[r2SCAN+rVV10] bare TiN(100), reaction [C6H13BO2]* + Ru(tmm)(CO)3 → [C6H13BO2]Ru(tmm)(CO)2* + CO (Ru(tmm)(CO)3 = tricarbonyl(trimethylenemethane)ruthenium) at a full inhibitor layer of pinacolborane (bound by HBpin → HBpin*; 2.2 per nm²), less one molecule per cell,, 1.78 nm² cell (remark: not checked against measurements; from a constrained structure, not a true saddle; its electronic state is in doubt): transition-state energy relative to the separated reactants = 1.43 eV, energy barrier with respect to the adsorbed state = 2.62 eV
[transition-state theory on ωB97M-V//r2SCAN+rVV10] OH-terminated amorphous HfO2 (6.7 OH nm⁻²), reaction O-H* + HfCl4 → O-HfCl3* + HCl at a full inhibitor layer of pinacolborane (bound by HBpin + H* → BC6H12O2* + H2; 3.3 per nm²), less one molecule per cell,, 10 Pa gas pressure, 1.19 nm² cell (remark: not checked against measurements; from a constrained structure, not a true saddle; one patch of a glass that a learned potential made; the rate leaves out the wait in a deeper state, so may be far too fast; the top may be a constrained point on the way into the layer; with estimated vibrations): base-10 logarithm of the reverse rate coefficient in s⁻¹ at 250 °C = 8.5, log10 of the reaction probability at 250 °C = 0.0